When hexagonal Sc₃Co₂In₄ (#174) is calculated with r²SCAN+DMFT at 600 K with a fixed double counting (remark: with mostly assumed scattering), the paramagnetic DMFT electronic thermal conductivity at 600 K is 14.1 W m⁻¹ K⁻¹.
We ran r²SCAN+DMFT at 600 K on monoclinic Bi₅Ir₂O₁₂ (#12) (remark: with mostly assumed scattering) and found that its paramagnetic DMFT electronic thermal conductivity at 600 K is 2.9 W m⁻¹ K⁻¹.
When L12 CoPt₃ is calculated with r²SCAN+DMFT at 600 K with a fixed double counting (remark: with mostly assumed scattering), the paramagnetic DMFT electronic thermal conductivity at 600 K is 50.9 W m⁻¹ K⁻¹.
We ran r²SCAN+DMFT at 600 K with a fixed double counting on rhombohedral ThCo₃ (#166) (remark: with mostly assumed scattering) and found that its paramagnetic DMFT electronic thermal conductivity at 600 K is 15.4 W m⁻¹ K⁻¹.
When rhombohedral Fe₃GaAl (#166) is calculated with r²SCAN+DMFT at 600 K with a fixed double counting, the paramagnetic DMFT electronic thermal conductivity at 600 K is 9.8 W m⁻¹ K⁻¹.
When G-phase Nb₆Co₁₆Ge₇ is calculated with r²SCAN+DMFT at 600 K with a fixed double counting (remark: with mostly assumed scattering), the paramagnetic DMFT electronic thermal conductivity at 600 K is 8.4 W m⁻¹ K⁻¹.
We ran r²SCAN+DMFT at 600 K with a fixed double counting on monoclinic FeCoB₂ (#11) (double counting: fixed, bands: r2scan, kelvin: 600) (remark: with mostly assumed scattering) and found that its paramagnetic DMFT electronic thermal conductivity at 600 K is 10.5 W m⁻¹ K⁻¹.
We ran r²SCAN+DMFT at 600 K with a fixed double counting on orthorhombic Dy₃Pt₅Ga₆ (#59) (remark: with mostly assumed scattering) and found that its paramagnetic DMFT electronic thermal conductivity at 600 K is 32.4 W m⁻¹ K⁻¹.
We ran r²SCAN+DMFT at 600 K with a fixed double counting on tetragonal CrTi₄N₅ (#87) (double counting: fixed, bands: r2scan, kelvin: 600) (remark: with mostly assumed scattering) and found that its paramagnetic DMFT electronic thermal conductivity at 600 K is 19.3 W m⁻¹ K⁻¹.
When HfCoGe (Pnma) is calculated with r²SCAN+DMFT at 600 K with a fixed double counting (remark: with mostly assumed scattering), the paramagnetic DMFT electronic thermal conductivity at 600 K is 11.3 W m⁻¹ K⁻¹.
When rhombohedral Sc₂ZrCo₉ (#166) is calculated with r²SCAN+DMFT at 600 K with a fixed double counting (remark: with mostly assumed scattering), the paramagnetic DMFT electronic thermal conductivity at 600 K is 19.3 W m⁻¹ K⁻¹.
We ran r²SCAN+DMFT at 600 K with a fixed double counting on orthorhombic ZrCoGe (#62) (remark: with mostly assumed scattering) and found that its paramagnetic DMFT electronic thermal conductivity at 600 K is 11.5 W m⁻¹ K⁻¹.